When orthorhombic GaZn3 (Immm) (-1% (001) biaxial strain) is calculated with GGA-PBE, the density of states N(E) averaged over approximately EF ± 0.2 eV is 0.282 states/eV per atom, the Fermi velocity averaged over the Fermi surface is 12.97 10⁵ m/s and the mean in-plane stress (negative in compression) is -1.113 GPa. We ran GGA-PBE on tetragonal IrO2 (P42/mnm) and found that its density of states N(E) averaged over approximately EF ± 0.2 eV is 0.511 states/eV per atom. When tetragonal Pd8PI (P-4) is calculated with GGA-PBE, the density of states N(E) averaged over approximately EF ± 0.2 eV is 0.474 states/eV per atom, the GH is 33.32 GPa, the isotropic Young's modulus in the Voigt–Reuss–Hill (VRH) scheme is 91.58 GPa, the elastic constant C11 is 169.2 GPa, the elastic constant C12 is 104.5 GPa and the elastic constant C13 is 103.8 GPa. When orthorhombic AlMo (Cmmm) (ε_[100] = +1.5%, uniaxial) is calculated with GGA-PBEsol, the density of states N(E) averaged over approximately EF ± 0.2 eV is 0.592 states/eV per atom and the uniaxial tensile stress (negative in compression) is 2.799 GPa. We ran optB86b-vdW on YZrPt4 (F-43m) (at 5 GPa) and found that its density of states N(E) averaged over approximately EF ± 0.2 eV is 0.611 states/eV per atom. We ran GGA-PBEsol on tetragonal GaNiV2N (P4/mmm) (cell parameters taken from Mn2NiGaN) and found that its density of states N(E) averaged over approximately EF ± 0.2 eV is 0.492 states/eV per atom and its maximum local spin moment is 0.000 μB. We ran GGA-PBEsol on LuHg (Pm-3m) (on the lattice of LaHg) and found that its density of states N(E) averaged over approximately EF ± 0.2 eV is 0.716 states/eV per atom, its Fermi velocity averaged over the Fermi surface is 5.477 10⁵ m/s, its directionally averaged bare plasma frequency is 4.981 eV and its direction-averaged ρλ is 13.00 10⁻¹⁶ Ω m². When hexagonal ZrWS2Te2 (P-6m2) (cell parameters taken from WReS2Te2) is calculated with DFT-LDA, the density of states N(E) averaged over approximately EF ± 0.2 eV is 0.671 states/eV per atom. We ran GGA-PBEsol on trigonal SnZnCu2O4 (P-3m1) (remark: doubtful) and found that its density of states N(E) averaged over approximately EF ± 0.2 eV is 0.450 states/eV per atom. We ran GGA-PBE on cubic NiCoMoTi (F-43m) and found that its density of states N(E) averaged over approximately EF ± 0.2 eV is 1.315 states/eV per atom, its Fermi velocity averaged over the Fermi surface is 1.966 10⁵ m/s, its directionally averaged bare plasma frequency is 3.871 eV and its direction-averaged ρλ is 8.780 10⁻¹⁶ Ω m². We ran GGA-PBEsol on orthorhombic NiInCo2 (Cmmm) and found that its density of states N(E) averaged over approximately EF ± 0.2 eV is 1.565 states/eV per atom, its Fermi velocity averaged over the Fermi surface is 1.863 10⁵ m/s, its spin polarization around the Fermi energy is -75.08 % and its maximum local spin moment is 1.169 μB. When orthorhombic AlCuNb2 (Pmmm) is calculated with LDA (VWN), the density of states N(E) averaged over approximately EF ± 0.2 eV is 0.657 states/eV per atom and the Fermi velocity averaged over the Fermi surface is 3.812 10⁵ m/s. When rock-salt ZrC (Fm-3m) is calculated with GGA-PBEsol, the density of states N(E) averaged over approximately EF ± 0.2 eV is 0.156 states/eV per atom and the Fermi velocity averaged over the Fermi surface is 5.571 10⁵ m/s. When CoPtNi2Si4 (Pm) is calculated with MS2, the density of states N(E) averaged over approximately EF ± 0.2 eV is 0.268 states/eV per atom. When cubic PbFeRu2 (Fm-3m) is calculated with r²SCAN (remark: doubtful), the density of states N(E) averaged over approximately EF ± 0.2 eV is 0.469 states/eV per atom and the spin polarization around the Fermi energy is 4.03 %. When hexagonal NbN (P63mc) is calculated with WC, the density of states N(E) averaged over approximately EF ± 0.2 eV is 0.300 states/eV per atom and the Fermi velocity averaged over the Fermi surface is 3.257 10⁵ m/s. We ran GGA-PBE on rhombohedral SnCuNi2 (R3m) (-2% (0001) biaxial strain) and found that its density of states N(E) averaged over approximately EF ± 0.2 eV is 0.441 states/eV per atom. We ran GGA-PBE on hexagonal Ir2N (P63/mmc) and found that its density of states N(E) averaged over approximately EF ± 0.2 eV is 0.934 states/eV per atom. When rhombohedral Mo4Ti (R-3m) is calculated with PW91, the density of states N(E) averaged over approximately EF ± 0.2 eV is 0.906 states/eV per atom. When hexagonal BiIn (P63/mmc) is calculated with DFT-LDA, the density of states N(E) averaged over approximately EF ± 0.2 eV is 0.586 states/eV per atom, the Fermi velocity averaged over the Fermi surface is 8.501 10⁵ m/s and the energy relative to the P4/nmm phase is 62.97 meV atom⁻¹. We ran GGA-PBE on TaNbMo2As4 (Pm) (-1.2% biaxial strain in the (001) plane) and found that its density of states N(E) averaged over approximately EF ± 0.2 eV is 0.584 states/eV per atom, its strain energy Es is 3.083 meV atom⁻¹ and its mean in-plane stress (negative in compression) is -2.348 GPa. When hexagonal Cu5Ni4Co (P-6m2) (-1.5% (0001) biaxial strain) is calculated with GGA-PBEsol (remark: doubtful), the density of states N(E) averaged over approximately EF ± 0.2 eV is 1.101 states/eV per atom, the strain energy Es is 8.092 meV atom⁻¹ and the mean in-plane stress (negative in compression) is -7.292 GPa. When NiCu5 (P4/mmm) is calculated with r²SCAN, the density of states N(E) averaged over approximately EF ± 0.2 eV is 0.429 states/eV per atom. We ran GGA-PBEsol on orthorhombic Al3Ni3Zr2Hf (Amm2) and found that its density of states N(E) averaged over approximately EF ± 0.2 eV is 0.467 states/eV per atom.